First-principles data

When C at the transition state for diffusion into the stepped Ru(10-15) surface (1.0 × 10¹⁴ C atoms/cm², between the preferred adsorption site and the preferred site up to 2.15 Å below the surface) is calculated with rev-vdW-DF2, the height of C above the clean surface's top atoms is -0.37 Å, the distance from C to the nearest Ru is 1.84 Å and the Bader charge of C is -0.58 e.